- trigonal Pd$_{2}$Al$_{3}$ [P$\bar{3}$m1, No. 164], freestanding [10$\bar{1}$0]-oriented nanowire, 0.64 nm in diameter,, wire stoichiometry Al$_{9}$Pd$_{6}$, 15-atom 1D unit cell, axial current, 300 K, resolved by projection on spheres around the atoms: r2SCAN (remark: partly reconstructed from the ideal cut) proportion of the total ballistic conductance G$_{bal}$ on atoms with reduced coordination 98.0 %
- Cu [Fm-3m], free-standing 1.14 nm thick (110) film, 9 atomic layers, with 5.5 Cl atoms/nm² adsorbed in an ordered layer on the top face, 300 K, current along [1-10], by projection on atomic spheres: r2SCAN layer-resolved ballistic conductance fraction (layer 6 from the top) 11.5 %, layer-resolved ballistic conductance fraction (layer 7 from the top) 11.1 %, layer-resolved ballistic conductance fraction (layer 8 from the top) 11.6 %, layer-resolved ballistic conductance fraction (layer 9 from the top) 10.7 %
- orthorhombic NiSi [Pnma, No. 62], freestanding 1.28 nm thick membrane with (100) surface orientation, made, 20 atomic planes, both surfaces ending in Si 0.87 Å above the adjacent Ni plane as cut, ordered N overlayer adsorbed on the upper surface at 5.4 atoms nm⁻², current in the [010] direction at 300 K, from atomic-sphere projections: r2SCAN (remark: partly reconstructed from the ideal cut; magnetic here, unlike the bulk, perhaps spuriously; functionals differ widely on its moments) fraction of the ballistic conductance carried by layer 18 from the top (Ni) 9.0 %, fraction of the ballistic conductance carried by layer 19 from the top (Ni) 10.4 %, fraction of the ballistic conductance carried by layer 20 from the top (Si) 2.9 %
- Ti [P63/mmc], free-standing 1.78 nm thick (10-11) film, 16 atomic layers, both faces Ti-terminated and cut 0.37 Å above the next layer, 300 K, current along [1-210], by projection on atomic spheres: r2SCAN (remark: magnetic here, unlike the bulk, perhaps spuriously; functionals differ widely on its moments) layer-resolved ballistic conductance fraction (layer 7 from the top) 6.8 %, layer-resolved ballistic conductance fraction (layer 8 from the top) 6.9 %
- orthorhombic TiSi$_{2}$ [Fddd, No. 70], freestanding 1.24 nm thick membrane with (111) surface orientation, made, axes labelled so that a is shortest and c longest, 20-layer slab, both surfaces Si-terminated, cut plane 0.28 Å above the next Si layer, 4.4 H atoms/nm² in an ordered overlayer on the upper surface, T = 300 K, transport along [1$\bar{1}$0], atomic-sphere projection: r2SCAN fraction of the ballistic conductance carried by layer 18 from the top (Si) 2.4 %, fraction of the ballistic conductance carried by layer 19 from the top (Si) 3.1 %, fraction of the ballistic conductance carried by layer 20 from the top (Si) 2.4 %
- cubic Al$_{3}$Sc [Pm$\bar{3}$m, No. 221], freestanding 1.3 nm thick membrane with (110) surface orientation, made, 9 atomic layers, Al-terminated on both sides, ordered N adlayer of 4.2 atoms/nm² on the top surface, T = 300 K, transport along [001], projected onto atomic spheres: r2SCAN proportion of the total ballistic conductance G$_{bal}$ in the nitrogen adlayer 3.3 %, fraction of the ballistic conductance carried by layer 1 from the top (Al) 3.8 %, relative contribution of atomic layer 2 from the top (aluminum and scandium) to the ballistic conductance 13.2 %, fraction of the ballistic conductance carried by layer 3 from the top (Al) 5.0 %, relative contribution of atomic layer 4 from the top (aluminum and scandium) to the ballistic conductance 17.8 %, fraction of the ballistic conductance carried by layer 5 from the top (Al) 4.8 %
- tetragonal TaAs [I4$_{1}$md, No. 109], freestanding 2.34 nm thick membrane with (001) surface orientation, made, 16-atomic-layer slab with different top and bottom surfaces, top terminated by Ta, at 300 K, in-plane transport along the less conducting <100> direction, site-projected within atomic spheres: r2SCAN (remark: a lower magnetic state may have been missed; the relaxation wasn't fully converged; magnetic here, unlike the bulk, perhaps spuriously) fraction of the ballistic conductance carried by layer 1 from the top (Ta) 22.2 %, fraction of the ballistic conductance carried by layer 2 from the top (As) 2.4 %, fraction of the ballistic conductance carried by layer 3 from the top (Ta) 13.6 %, fraction of the ballistic conductance carried by layer 4 from the top (As) 1.5 %, fraction of the ballistic conductance carried by layer 5 from the top (Ta) 10.4 %, fraction of the ballistic conductance carried by layer 6 from the top (As) 1.1 %
- trigonal Cu$_{2}$Al$_{3}$ [P$\bar{3}$m1, No. 164], freestanding [10$\bar{1}$0]-oriented nanowire, 0.74 nm in diameter,, wire stoichiometry Al$_{13}$Cu$_{8}$, 21-atom 1D unit cell, axial current, 300 K, resolved by projection on spheres around the atoms: r2SCAN (remark: partly reconstructed from the ideal cut) proportion of the total ballistic conductance G$_{bal}$ on atoms with reduced coordination 84.0 %
- TaP [I41md], free-standing 1.14 nm thick (001) film, 8 atomic layers, unlike faces with the top one Ta-terminated, with 9 F atoms/nm² adsorbed in an ordered layer on the top face, 300 K, current along the more conductive in-plane <100> axis, by projection on atomic spheres: r2SCAN proportion of the total ballistic conductance G$_{bal}$ in the fluorine adlayer 2.2 %, fraction of the ballistic conductance carried by layer 1 from the top (Ta) 44.5 %, fraction of the ballistic conductance carried by layer 2 from the top (P) 1.3 %, fraction of the ballistic conductance carried by layer 3 from the top (Ta) 15.9 %, fraction of the ballistic conductance carried by layer 4 from the top (P) 1.8 %, fraction of the ballistic conductance carried by layer 5 from the top (Ta) 12.4 %
- hexagonal WC [P$\bar{6}$m2, No. 187], freestanding 3.03 nm thick membrane with (10$\bar{1}$0) surface orientation, made, 24-atomic-layer film with inequivalent surfaces, C termination on top, at 300 K, current parallel to [0001], atomic-sphere projection: r2SCAN (remark: magnetic here, unlike the bulk, perhaps spuriously; functionals differ widely on its moments; another spin state competes) fraction of the ballistic conductance carried by layer 1 from the top (C) 5.0 %, fraction of the ballistic conductance carried by layer 2 from the top (W) 6.9 %, fraction of the ballistic conductance carried by layer 3 from the top (C) 1.3 %, fraction of the ballistic conductance carried by layer 4 from the top (W) 5.0 %, fraction of the ballistic conductance carried by layer 5 from the top (C) 0.8 %, fraction of the ballistic conductance carried by layer 6 from the top (W) 4.5 %
- hexagonal Re [P6$_{3}$/mmc, No. 194], freestanding 2.95 nm thick membrane with (10$\bar{1}$1) surface orientation, made, film of 28 atomic layers, two Re-terminated surfaces cut 0.35 Å above the underlying layer, conduction along [1$\bar{2}$10] at 300 K, site-projected using atomic spheres: r2SCAN layer-resolved ballistic conductance fraction (layer 1 from the top) 5.7 %, layer-resolved ballistic conductance fraction (layer 2 from the top) 6.6 %, layer-resolved ballistic conductance fraction (layer 3 from the top) 3.0 %, layer-resolved ballistic conductance fraction (layer 4 from the top) 2.9 %, layer-resolved ballistic conductance fraction (layer 5 from the top) 3.1 %, layer-resolved ballistic conductance fraction (layer 6 from the top) 3.3 %